Computed values

Formula & Case & Theory & Remark & log10 of the uptake rate ratio of Cu(111) to HfO$_2$ at 150 °C \\
\hline
bare Cu(111) versus amorphous HfO2 with 6.7 OH per nm² & initial uptake of (cyclopentadienyl)tris(dimethylamido)hafnium after the inhibitor methanethiol (100 Pa; a layer with a one-molecule gap in each cell wherever it stays), precursor at 10 Pa & transition-state theory on rev-vdW-DF2//r²SCAN+rVV10 (no better than guessing on published processes) & this method missed its lab check on sticking probabilities; first steps on ideal surfaces, not a film's selectivity; one patch of a glass that a learned potential made; this approach missed its lab check on selectivity; uptake on HfO2 may be too low & -5.3 \\